DFT results

| formula | system | functional | remark | energy of the crystal that it was cut from relative to the bulk monoclinic (P21/c) phase [meV per cation] |
|---|---|---|---|---|
| a free-standing (100) film of 4 cation layers cut from cubic (Fm-3m) ZrO2 | bare | one-shot HSE06 on r2SCAN+rVV10 orbitals and geometries | not checked against measurements | 174.4 |
| substrate-free film comprising 5 (111) cation planes of the cubic HfO$_2$ crystal (P-43m) | surface loading of 2 H$_2$O for every 44 Å² of each face | r2SCAN+rVV10 | not checked against measurements | 152.1 |
| isolated slab with 3 metal-atom layers built from bulk P42/nmc Hf$_{0.5}$Zr$_{0.5}$O$_2$ in the (101) orientation | indexed on a 3.6 × 3.6 × 5.2 Å cell, Hf and Zr in alternate planes, in-plane lattice relaxed, with areas as cut, bare | one-shot HSE06 on r2SCAN+rVV10 orbitals and geometries | not checked against measurements | 125.9 |